DFT results

When CdZrO3 (space group R-3) is calculated with PET-OMAD-S (machine-learned potential), the second-order elastic constant C44 is 35.55 GPa, the VRH Poisson's ratio is 0.361, the longitudinal wave velocity of the polycrystalline aggregate is 5.666 km s⁻¹, the S-wave velocity of the polycrystalline material is 2.643 km s⁻¹ and the Θ_D (elastic) is 375.5 K.
We ran PET-OMAD-S (machine-learned potential) on NbMo (space group P2_1/m) (remark: without LO-TO splitting) and found that its maximum zone-center phonon frequency (no LO-TO splitting) is 240 cm⁻¹.